First-principles data

Within N12, orthorhombic C14H8Se2 [#61] (under an applied pressure of 4 GPa) is found to have a hole mass (harmonic mean over directions) of 1.062 m_e.
Within SCAN, tetragonal Ag1 Lu1 S2 [#109] (under an applied pressure of 3 GPa) is found to have a hole mass (harmonic mean over directions) of 0.518 m_e.
Within LDA, monoclinic C6H3Cl3 [#15] is found to have a hole mass (harmonic mean over directions) of 2.140 m_e.
tetragonal carbon disulphide [#136] (under biaxial strain of +2.25% in the (001) plane) was studied in r2SCAN+rVV10 (remark: doubtful), where its hole mass (harmonic mean over directions) equals 1.424 m_e.